{"formula": "Hf4V2CN", "sg": "P-3m1", "xc": "PBEsol+DMFT", "long-time d-shell moment in the paramagnet (maximum over sites) [Bohr magnetons]": 1.562, "largest instantaneous d-shell magnetic moment [Bohr magnetons]": 2.463, "quasiparticle mass enhancement factor m*/m_b": 2.199}
{"formula": "IMnO2Sb", "sg": "P2_1/m, No. 11", "case": "on the lattice of CdSbO2I", "xc": "PBEsol+DMFT", "long-time d-shell moment in the paramagnet (maximum over sites) [Bohr magnetons]": 4.871, "largest instantaneous d-shell magnetic moment [Bohr magnetons]": 4.884}
{"formula": "GaMn2Ti", "sg": "Fm-3m, No. 225", "case": "+1.2% biaxial strain in the (001) plane", "xc": "PBEsol+DMFT", "long-time d-shell moment in the paramagnet (maximum over sites) [Bohr magnetons]": 2.055, "largest instantaneous d-shell magnetic moment [Bohr magnetons]": 2.756}
{"formula": "Fe2Si", "sg": "P-3m1", "case": "+2.25% shear strain between [0001] and [11-20]", "xc": "PBEsol+DMFT", "long-time d-shell moment in the paramagnet (maximum over sites) [Bohr magnetons]": 2.295, "largest instantaneous d-shell magnetic moment [Bohr magnetons]": 2.569}